DFT results

We ran DFT (PBEsol) on Sc2In3AlN6 in Amm2, #38 (-1.5% uniaxial strain along [010]) and found that its volume is 11.5 Å³/atom.

We ran DFT-LDA on GaGeInO4 in R3m and found that its electron effective mass is 0.26 m_e.

We ran DFT (PBEsol) on W3Al in Pm-3n, #223 (on the lattice of V3Al) and found that its bulk modulus is 435 GPa.

We ran DFT (PBE) on Co3CdN in Pm-3m and found that its density of states within about 0.2 eV of the Fermi level is 0.890 states/eV per atom, its spin polarisation near the Fermi level is -53.86 %, its largest spin moment on one atom is 1.088 μB, its Drude plasma energy (mean over directions) is 3.472 eV and its resistivity times mean free path, ρλ (mean over directions) is 11.36 10⁻¹⁶ Ω m².

When AuAgCd2 in Fm-3m, #225 is calculated with r²SCAN+D3(BJ), the bulk modulus is 108 GPa.

When GeSiO4 in Cc, #9 is calculated with DFT-LDA, the electron effective mass is 0.65 m_e.

We ran PET-OMat-S (machine-learned potential) on AgZn in Pm-3m (on the lattice of MnZn) and found that its shear modulus (Hill average) is 48.57 GPa, its Young's modulus (Hill average) is 135.2 GPa, its elastic constant C11 is 223.8 GPa, its elastic constant C12 is 199.2 GPa, its elastic constant C44 is 109.7 GPa and its Poisson's ratio (Hill average) is 0.391.

We ran PET-MAD-S 1.6 (machine-learned potential) on PbSnSTe in C2/m (+1% uniaxial strain along [010], other dimensions held) and found that its energy relative to the unstrained cell is 0.663 meV/atom and its uniaxial stress, positive in tension is 0.726 GPa.